Simulation summary

At the LAK on r2SCAN geometries level, a Zn atom (neighbours O at 1.86, 1.97, 2.01 and 2.06 Å; H at 1.85 Å; nearest metal Zn at 2.81 Å; 1.85 Å from the defect) at interstitial H (charge 0; as H on metal; nearest metals Zn at 1.9 Å, In at 2.7 Å, Ga at 2.9 Å, Ga at 3.2 Å and In at 3.2 Å) in amorphous InGaZnO4 (remark: a learned potential made the glass; the structure isn't a minimum in HSE06; the isotropic part lacks core polarization; this form is never the stable one in HSE06) shows a ⁶⁷Zn Fermi contact coupling constant of -68.4 MHz, a smallest-magnitude ⁶⁷Zn A-tensor principal component of -53.2 MHz, a principal ⁶⁷Zn HFCC (middle in magnitude) of -68.4 MHz and a principal ⁶⁷Zn hyperfine coupling constant of largest magnitude of -83.6 MHz.